Computed values

Q: What does r2SCAN give for FeHgSn2 (P-3m1)?
A: The formation energy is 0.10 eV/atom.

Q: What does r²SCAN+U give for FeRe3O12 (P6_3/m)?
A: The formation energy is -1.77 eV/atom.

Task: estimate the r2SCAN result for Li5N (C2/m).
Answer: formation energy -0.23 eV/atom

Q: What does r2SCAN give for Ba2CuTe3 (P-1)?
A: The formation energy is -1.41 eV/atom.

Q: What does r2SCAN give for Sr4ScV3O12 (Im-3m)?
A: The formation energy is -3.13 eV/atom.

Task: estimate the r2SCAN result for AlBO3 (P-3m1).
Answer: formation energy -2.69 eV/atom

Q: What does r²SCAN+U give for TiTcO4 (P2/c)?
A: The formation energy is -2.50 eV/atom.

Q: What does r2SCAN give for Mn2Ge (P4/nmm)?
A: The formation energy is -0.18 eV/atom.

Q: What does r2SCAN give for MgIn2SiN4 (P21/c)?
A: The formation energy is -0.68 eV/atom.

Q: What does r²SCAN+U give for Li2NiO2 (Cmc2_1)?
A: The formation energy is -1.64 eV/atom.

Q: What does r2SCAN give for Pb2RhOsO6 (C2/m)?
A: The formation energy is -1.06 eV/atom.

Task: estimate the r²SCAN+rVV10 result for WZn3As4 (P-1).
Answer: formation energy -0.07 eV/atom

Task: estimate the r²SCAN+rVV10 result for CoNi2P (P6_3cm).
Answer: formation energy -0.34 eV/atom

Task: estimate the r2SCAN result for HfZrPd6 (R-3m).
Answer: formation energy -0.85 eV/atom

Task: estimate the r2SCAN result for YBeGaO4 (P21/m) (no spin).
Answer: formation energy -2.86 eV/atom

In the lab, MnFe2O4 (spinel, Fd-3m) shows a formation enthalpy of -293.5 kcal/mol (298 K, galvanic cell EMF).
Task: estimate the r²SCAN+U result for MnFe2O4 (R-3).
Answer: formation energy -1.74 eV/atom

Task: estimate the r2SCAN result for ZrCoPd2 (Pbcm).
Answer: formation energy -0.55 eV/atom

Task: estimate the r2SCAN result for Ag3GaSiO5 (P1).
Answer: formation energy -1.46 eV/atom

Task: estimate the r2SCAN result for WNiRu (P2_1/m).
Answer: formation energy -0.01 eV/atom

Q: What does r²SCAN+U give for CuFeSc2O6 (Cm)?
A: The formation energy is -2.47 eV/atom.

Task: estimate the r2SCAN result for SrZnS2 (Pnma).
Answer: formation energy -1.66 eV/atom

Experiment gives In2O3 (cubic, Ia-3) a formation enthalpy of -925.79 kJ/mol (298.15 K).
Task: estimate the r2SCAN result for In2O3 (P2_1/c).
Answer: formation energy -1.79 eV/atom

Q: What does r²SCAN+rVV10 give for Co3Sn3As4 (C2/c)?
A: The formation energy is -0.14 eV/atom.

Experimentally, Mn2O3 (Pbca) has a formation enthalpy of -958 kJ/mol (orthorhombic).
Q: What does HSE06 give for Mn2O3 (Pbca)?
A: The formation energy is -1.90 eV/atom.

Q: What does r2SCAN give for BaCa2O3 (C2/m)?
A: The formation energy is -3.03 eV/atom.

Q: What does r2SCAN give for WO (P-3m1)?
A: The formation energy is -1.37 eV/atom.

Q: What does r2SCAN give for V3Ni20P6 (Fm-3m)?
A: The formation energy is -0.40 eV/atom.

Task: estimate the r²SCAN+rVV10 result for SnOS (P-3).
Answer: formation energy -1.11 eV/atom

Task: estimate the r²SCAN+rVV10 result for CoRhZrTe6 (Cm).
Answer: formation energy -0.53 eV/atom

Q: What does r²SCAN+rVV10 give for Y2PtSe5 (Pbam)?
A: The formation energy is -1.49 eV/atom.

Task: estimate the r²SCAN+rVV10 result for Y3(C6N9)(CN2)3 (C2/m).
Answer: formation energy -0.45 eV/atom

In experiments on AlAs (F-43m), the formation enthalpy is -120 kJ/mol.
Task: estimate the r²SCAN+rVV10 result for AlAs.
Answer: formation energy -0.61 eV/atom